DFT results

- diffusion of the interstitial N along the Σ7 (321)[-111] symmetric tilt grain boundary in CsCl-type NiAl: DFT (PBEsol) (remark: not checked against measurements) segregation energy referenced to the identical defect in bulk NiAl (negative values favor segregation) -1.09 eV
- diffusion of the interstitial O along the coincidence interface of NiAl(110) with Ru(0001), 8:15 coincidence cell, rotation angle 30°, Ru strained by -0.2% and -2.2%: RPBE (remark: the same calculation in r2SCAN missed its lab check; an idealized interface) segregation energy referenced to the identical defect in bulk NiAl (negative values favor segregation) -0.63 eV